At the r2SCAN+rVV10 level, a single Ga adatom on Si(100)-(2×1), with one Cl on each dimer atom (remark: this method missed its lab check on metal adatoms; may depend on the cell and k-mesh) shows an adsorption energy from the free atom (negative if bound) of -1.669 eV. At the G0W0@ωB97X-D3(BJ)//ωB97X-D3(BJ) level, gaseous WO2Me (name: methyldioxotungsten) (remark: not checked against measurements) shows a binding energy of occupied level 7 (counted from the highest, with levels of like energy grouped) of 13.7 eV, a binding energy of occupied level 8 (counted from the highest, with levels of like energy grouped) of 14.2 eV, a binding energy of occupied level 9 (counted from the highest, with levels of like energy grouped) of 15.2 eV, a binding energy of occupied level 10 (counted from the highest, with levels of like energy grouped) of 22.9 eV and a binding energy of occupied level 11 (counted from the highest, with levels of like energy grouped) of 28.2 eV. At the harmonic transition-state theory on rev-vdW-DF2 level, the elementary step IrO(CH₂CHCHCH₂)* + * → Ir(CH₂CHCHCH₂)* + O* on Ir(100) (remark: this method missed its lab check on barriers) shows a log10 of the forward rate constant in s⁻¹ (200 °C) of 5.9, a log10 of the forward rate constant in s⁻¹ (300 °C) of 7.1, a log10 of the forward rate constant in s⁻¹ (400 °C) of 7.9 and a log10 of the backward rate constant in s⁻¹ (300 °C, per site at unit coverages) of 5.9. According to r2SCAN, an In atom (bonded to 6 O at 2.12 to 2.42 Å) in amorphous In2O3 (defect-free, quenched sample 6) (remark: such values missed their lab check, which had only other elements; a learned potential made the glass) has a quadrupole coupling C_Q of ¹¹⁵In of 155 MHz and a field-gradient asymmetry η of 0.51. At the r2SCAN level, interstitial hydrogen in amorphous indium hafnium zinc oxide (In:Hf:Zn = 3:1:2) (two H–In bonds (1.87 Å, 2.07 Å), first O neighbour of H at 2.44 Å, defect in the -1 charge state) (remark: a learned potential made the glass; this method's wavenumbers just missed their lab check) shows a highest harmonic wavenumber of H of 1345 cm-1 and a Bader charge of H of -0.47 e. At the r2SCAN on r2SCAN+rVV10 geometries level, a C atom (in C5H7O2, which has no bond to the surface; bonded to O and 2 C; one of 2 alike) of reacted acetylacetone (enol) (split into C5H7O2 (with no bond to the surface) and H (on N)) on AlN(10-10) surface with every topmost Al capped by one NH₂ and every topmost N by one H (coverage 1.08 × 10¹⁴ cm⁻²) (remark: other products may be lower) shows a Bader charge of C (ground state) of 0.72 e, a Bader charge of C (with the core hole, counting its charge) of -0.38 e and an adsorbate's gain of Bader electrons with the core hole (which overstates the charge transfer) of 0.12. According to r2SCAN on HSE06 geometries, the Nb_Hf–Sr_Hf complex in monoclinic hafnium dioxide (charge 0, spin 1/2, about C1 symmetry, nucleus: Hf with 7 O at 1.97 to 2.41 Å, 2.09 Å from the atom with the most spin) (remark: this charge is never the stable one) has a net spin on the atom (in its Voronoi cell) of -0.012 electrons. At the r2SCAN+rVV10 level, the removal of one surface atom as H2O(g) on HBr/TiO₂(110) (rutile, 3.5 molecules nm⁻² adsorbed on the clean surface) (lateral cell area of 1.15 nm²) (remark: not checked against measurements; a rebuilt layer, which a real surface needn't reach; an upper bound; sensitive to the slab's thickness) shows a removal energy (at the easiest site found, with any ligands taken from the surface) of 1.49 eV. At the BEEF-vdW on rev-vdW-DF2 geometries level, an ordered monolayer of the phosphonic acid C4H11O3P (R-PO(OH)2 → RPO3H* + H*, R = butyl, H* on a surface anion) on bare tetragonal SrTiO3(001), SrO-ended (3.3 molecules/nm², 1 per cell) (remark: not checked against measurements; protons moved, so the layer isn't quite the equation's product) shows a reaction energy per molecule (from the uncoated surface and the gas, negative if favourable) of -2.66 eV. According to r2SCAN with HSE06 band edges, interstitial Pd in rhombohedral BaTiO3 [R3m] (in the growth that favours it most, with chemical potentials relative to the elements of 0 eV for Pd) (remark: a lower state may be missing; not checked against measurements) has a formation energy with Fermi level at valence band top (charge +4) of -1.49 eV, a formation energy with Fermi level at valence band top (charge +3) of -0.98 eV, a formation energy with Fermi level at valence band top (charge +2) of -0.39 eV, a formation energy with Fermi level at valence band top (charge +1) of 2.63 eV, a formation energy with Fermi level at valence band top (charge 0) of 5.71 eV and a formation energy with Fermi level in mid gap of 3.57 eV. According to rev-vdW-DF2, the band of the symmetric N-H stretch of weakly hydrogen-bonded NH2 bonded to Si (7 modes per cell) at the reacting site before the step N-H* + HfI4 → N-HfI3* + HI on β-Si₃N₄(0001) with NH₂ and NH coverages of 6.0 and 6.0 nm⁻² (lateral cell size 1.5 nm²) (remark: such values missed their lab check in r2SCAN+rVV10) has a harmonic wavenumber (intensity-weighted mean) of 3392 cm-1. At the r2SCAN level, an In atom (neighbours O at 2.18, 2.22, 2.22, 2.25 and 2.44 Å; H at 1.79 Å; nearest metal Zn at 3.00 Å; 1.79 Å from the defect) at an O vacancy holding one H (charge -1; as H on metal; the missing O was bonded to 3 In; nearest metals In at 2.1 Å, In at 2.6 Å, In at 2.6 Å, Ga at 2.6 Å and Ga at 3.1 Å) in amorphous In-Ga-Zn oxide (In:Ga:Zn = 2:1:3) (remark: not checked against measurements; a learned potential made the glass; the structure isn't a minimum in HSE06; it may ionize in a larger cell; metals trap two of the electrons, and in HSE06 such forms are almost never as stable as charge +1; without the cell's charged background, about 0.2 eV higher per unit of positive charge; with the core hole its sign may differ) shows an initial-state In 1s binding-energy shift (relative to its element's mean in the defect-free film) of 0.30 eV and an initial-state In 1s binding-energy shift (relative to the same atom without the defect) of 0.16 eV. At the HSE06 level, a N_O center in rhombohedral lanthanum aluminum oxide [No. 167] (net magnetization 0 μB (q = +3), 1 μB (q = +2), metastable geometry for q = +3) (remark: a lower electronic state was found; one charge is never the lowest (negative U); such values missed their lab check) shows a relaxation energy (charge +3, from the geometry of charge +2) of 1.41 eV. According to r2SCAN, a Ga atom (bonded to 5 O at 1.86 to 2.00 Å) in amorphous indium gallium oxide with an atomic In:Ga ratio of 1:5 (melt-quench model no. 7, without defects) (remark: such values missed their lab check; a learned potential made the glass; the sign means little, as η is near 1) has a quadrupole coupling C_Q of ⁷¹Ga of -15.4 MHz and a field-gradient asymmetry η of 0.92. At the r2SCAN with HSE06 band edges level, a Ca_Ga center in 3C-gallium(III) phosphide (remark: a further charge may be stable; this method missed its lab check) shows a highest stable charge of 0.00 e and a lowest stable charge of -1 e. According to HSE06, Pd migration by the interstitial mechanism in θ-Al2O3 [C2/m] (path: the lowest for long-range travel along one line, charge +2) (remark: a rival form or path lies close; not checked against measurements) has a migration volume (positive if pressure raises the barrier) of 4.2 Å³, a slope of the migration barrier with tensile biaxial strain in the (001) plane of -278 meV/% and a slope of the migration barrier with tensile strain under uniaxial stress along [100] of -95 meV/%. According to transition-state theory with Eckart tunneling on PW6B95-D3(BJ)//ωB97X-D3(BJ), the TiF₃ + GeH₃F abstraction channel of the gas-phase TiF₄ + GeH₃ reaction (remark: not checked against measurements) has a log10 of the rate constant in cm³ molecule⁻¹ s⁻¹ (100 °C, high-pressure limit) of -17.4, a log10 of the rate constant in cm³ molecule⁻¹ s⁻¹ (200 °C, high-pressure limit) of -16.4, a log10 of the rate constant in cm³ molecule⁻¹ s⁻¹ (300 °C, high-pressure limit) of -15.7 and a log10 of the rate constant in cm³ molecule⁻¹ s⁻¹ (400 °C, high-pressure limit) of -15.2. At the RPBE//rev-vdW-DF2 level, Ti(N(CH3)2)2Cl2 adsorbed on Al-terminated γ-TiAl(110) precovered with 3.7 CH3CH(CH2)CH3 per nm² (simulation cell of 1.37 nm² in the surface plane) (remark: the same calculation in rev-vdW-DF2 missed its lab check on clean surfaces; the surface itself rearranges; may include a further rebuilding of the surface) shows an adsorption energy (negative if bound) of 0.25 eV. According to rev-vdW-DF2, a bilayer of SnSSe (S-Sn-Se from the bottom) on GaSe in AbbA BcA stacking (sites lettered from the bottom, anions in capitals, strained to a common lattice) (remark: not checked against measurements; sensitive to the choice of valence shells) has an interlayer spacing between the facing atomic planes of 3.025 Å. According to r2SCAN on r2SCAN+rVV10 geometries, a vacuum-separated Hf₀.₅Zr₀.₅O₂ (101) slab containing 5 cation planes and constructed from the tetragonal structure (space group P42/nmc) (indices defined for lattice constants 3.6, 3.6, 5.2 Å, hafnium and zirconium occupying alternate planes, nothing adsorbed) (remark: not checked against measurements; it may have no barrier to the lower form; only metastable) has a surface energy (mean of both faces) of 1.28 J/m², an energy relative to the bulk monoclinic (P21/c) phase of 473.2 meV per cation and a magnitude of the difference between its faces' vacuum levels of 0.02 eV. At the r2SCAN+rVV10 with HSE06 band edges + a hydrogenic model with r2SCAN's band mass level, Br on As's site in In3AlAs4 [P-43m] (an ordered alloy, in the growth that favours it most, with chemical potentials relative to the elements of -1.55 eV for Br and -0.72 eV for As) (remark: not checked against measurements) shows a formation energy with Fermi level at valence band top (charge +1) of 0.94 eV and a formation energy with Fermi level at valence band top (charge 0) of 1.97 eV. At the ωB97M-V/SMD//B3LYP-D4 level, the first transition state in the aqueous cleavage of the Si-Si bond of SiF3-SiH3 (a cluster model of silicon) by HF2⁻ with NH4⁺ (3 further explicit waters, etchant at 1 mol/L, its parts already together, associative path; at this point: Si-F forms and H transfer) shows a Si-Si Wiberg bond order (bond to the leaving group) of 0.93, an intrinsic atomic orbital charge on the central Si of 1.65 e, an intrinsic atomic orbital charge on the leaving Si of 0.35 e and a Si-F Wiberg bond order (forming bond) of 0.18. At the r2SCAN ΔSCF level, the Ga_Ge–Si_Ge complex in alpha-germanium (at the measured lattice, charge -1, atom: Si with 1 Ga at 2.38 Å and 3 Ge at 2.40 Å, part of the defect) (remark: such values missed their lab check; one k-point can split like atoms by about 0.3 eV; the frozen core may make Si's shifts 10 to 20% too large) shows a core-level Si 2p binding-energy shift (relative to Si on Ge's site at charge 0) of -0.57 eV, an initial-state part of the Si 2p shift (relative to Si on Ge's site at charge 0) of -0.59 eV and a final-state (screening) part of the Si 2p shift (relative to Si on Ge's site at charge 0) of 0.02 eV. At the HSE06 on r2SCAN+rVV10 geometries level, tetragonal (P42/nmc) HfO2 with S on 6.25% of the anion sites (stress-free, Hf32O60S4 cell) (remark: the same calculation in r2SCAN+rVV10 missed its lab check; the tetragonal cell is distorted, and is tetragonal only on average) shows an energy relative to the polar Pca21 phase of 39.9 meV per formula unit. According to PBEsol on rescaled r2SCAN geometries, cleavage on the (11-20) plane of SiO₂ (silicon dioxide) [No. 152] (alpha-quartz phase, O termination on both faces, corrugated cut with an interlock depth of 1.05 Å) (remark: not checked against measurements; may be of another magnetic state) has a peak traction (in rigid separation, estimated at r2SCAN's peak opening) of 50.9 GPa. According to PBEsol + harmonic transition-state theory on rescaled r2SCAN geometries and vibrations, Pᵢ migration in Ta (tantalum metal) [No. 229] (in 1 bar PH₃ + 1 bar H₂, dilute limit assumed, compound phases excluded) (remark: not checked against measurements; beyond the dilute limit, so only a formal value) has a log10 of the permeability in atoms/(m s) (800 °C) of 17.4. According to RPBE//rev-vdW-DF2, *HCOOH → *COOH + *H on Rh(111) predosed with fluorine to 9.9 atoms nm⁻² (simulation cell of 1.01 nm² in the surface plane) (remark: the barrier may be too high, as the path starts above the reactants' lowest state; the clean surface's value is doubtful) has an energy of the transition state less that on the clean surface, both relative to the gas of 0.19 eV. According to HSE06 on r2SCAN geometries, an In atom (bonded to 6 O at 2.14 to 2.30 Å) in amorphous indium gallium oxide with an atomic In:Ga ratio of 3:1 (melt-quench model no. 5, without defects) (remark: such values missed their lab check, which had only other elements; a learned potential made the glass; the sign means little, as η is near 1) has a quadrupole coupling C_Q of ¹¹⁵In of 187 MHz. According to PBEsol on HSE06 geometries, Al on Si's site next to P on Si's site in Si2N2O [Cmc21] (charge -1, spin 1/2, about C1 symmetry, nucleus: Al with 1 O at 1.78 Å and 3 N at 1.82 to 1.84 Å, part of the defect, 2.9 Å from the atom with the most spin) (remark: this charge is never the stable one; the isotropic part lacks core polarization) has an isotropic ²⁷Al hyperfine coupling a of -7.75 MHz and an axial ²⁷Al hyperfine coupling b (A∥ = a + 2b) of 0.45 MHz. At the HSE06 level, an O vacancy with added H near the interface of Al2O3 on 4H-SiC(0001) (0.8 Å into the amorphous Al2O3 from interface 1, the Si face, (0001), of 4H-SiC against Al2O3) (remark: one site in one model; this method missed its lab check) shows an isotropic Si-29 hyperfine coupling of the atom with the most spin (charge state 0) of -656.2 MHz. According to r2SCAN, an In atom (bonded to 5 O; 3.97 Å from the defect) (the higher in coupling of 2 such) at an O vacancy holding one H (charge +1; as H on metal; the missing O was bonded to 3 In and 1 Zn; nearest metals In at 1.8 Å, In at 2.0 Å, Zn at 2.2 Å, In at 2.4 Å and In at 3.4 Å) in amorphous In-Zn oxide (In:Zn = 5:1) (remark: such values missed their lab check, which had only other elements; a learned potential made the glass; includes a lasting rearrangement of the glass) has a quadrupole coupling C_Q of ¹¹⁵In of 212 MHz and a field-gradient asymmetry η of 0.08. At the r2SCAN level, an In atom (bonded to 5 O; to 6 O without the defect; 2.50 Å from the defect) at an O vacancy with two H 2.2 and 4.7 Å away (charge +2; as one H on metal and a hydroxyl; the missing O was bonded to 2 In, 1 Ga and 1 Zn; the metals nearest to the vacant site are Zn at 2.0 Å, Ga at 2.1 Å, In at 2.5 Å, In at 2.9 Å and Ga at 3.2 Å) in amorphous InGaZnO_x (In/Ga/Zn molar ratio 1/2/1) (remark: not checked against measurements; a learned potential made the glass; without the cell's charged background, about 0.2 eV higher per unit of positive charge; with the core hole its sign may differ) shows an initial-state In 1s binding-energy shift (relative to its element's mean in the defect-free film) of 0.53 eV and an initial-state In 1s binding-energy shift (relative to the same atom without the defect) of 0.47 eV.